Calculated properties

With DFT-PBE, we obtain for ordered Sn1.5SiGe0.5C2 (P1) a directionally averaged hole effective mass (harmonic mean) of 0.226 m0 and a ΔH_mix relative to Si5C4Ge (I-4) and Sn5C4Ge (I-4) of 33.77 meV per atom.
Calculations on ordered W0.5Mo0.5S0.5Te1.5 (Pm) with DFT (LDA) yield a directionally averaged hole effective mass (harmonic mean) of 2.447 m0.
With DFT (LDA), we obtain for a sheet of O1-nickel dioxide (2 layers) (remark: doubtful) a directionally averaged hole effective mass (harmonic mean) of 3.314 m0.
Calculations on AgBiCrMoO8 (I-4) with DFT (r2SCAN) yield a directionally averaged hole effective mass (harmonic mean) of 4.913 m0.
Calculations on Gd4LuSc3O12 (P-1) with DFT-PBE (remark: doubtful) yield a directionally averaged hole effective mass (harmonic mean) of 1.135 m0.
With DFT-PBE, we obtain for ordered In0.125Ga0.375Al0.5P0.75As0.25 (Cm) a directionally averaged hole effective mass (harmonic mean) of 0.245 m0 and a ΔH_mix relative to Ga2Al2P3As (Amm2) and In2Al2P3As (Amm2) of 8.000 meV per atom.
With DFT-PBEsol, we obtain for CsKAgBiI2Br4 (I-4m2) a directionally averaged hole effective mass (harmonic mean) of 0.304 m0.
With DFT (r2SCAN), we obtain for In2GaBAlSb5 (C2) (remark: doubtful: the gap is so narrow that the bands may be inverted) a directionally averaged hole effective mass (harmonic mean) of 0.066 m0.
With PW91, we obtain for ordered Ba0.5Sr0.5HfO3 (Imm2) (remark: doubtful) a directionally averaged hole effective mass (harmonic mean) of 2.298 m0.
Calculations on ordered Al0.125In0.25Ga0.625As (Cm) with DFT (LDA) (remark: doubtful: the gap is so narrow that the bands may be inverted) yield a directionally averaged hole effective mass (harmonic mean) of 0.051 m0.
With DFT-PBEsol, we obtain for MgZnCd4O6 (Cm) (remark: doubtful: the gap is so narrow that the bands may be inverted) a directionally averaged hole effective mass (harmonic mean) of 0.242 m0.
With revPBE+D3(BJ), we obtain for Ga3Al3As4P2 (P1) a directionally averaged hole effective mass (harmonic mean) of 0.216 m0.
Calculations on a sheet of SnO2 (tin dioxide) (P6_3mc) (5 layers) with rev-vdW-DF2 (remark: doubtful) yield a directionally averaged hole effective mass (harmonic mean) of 7.099 m0.
With DFT-PBE, we obtain for YScAl4N6 (Cm) a directionally averaged hole effective mass (harmonic mean) of 0.478 m0, a G_VRH of 108.9 GPa, a VRH Young's modulus of 272.9 GPa, a maximum zone-centre phonon frequency ω_max of the modelled cell of 754.8 cm⁻¹, a ΔH_mix relative to YSc5N6 (C2/m) and YAl5N6 (C2/m) of 64.07 meV per atom and a Poisson's ratio (Voigt–Reuss–Hill average) of 0.253.
Calculations on a sheet of 3R-molybdenum diselenide (R3m) (1 layer) with r2SCAN+rVV10 yield a directionally averaged hole effective mass (harmonic mean) of 0.599 m0.
With r2SCAN+D3(BJ), we obtain for RbKSeBr3Cl3 (R3m) (remark: doubtful) a directionally averaged hole effective mass (harmonic mean) of 1.454 m0.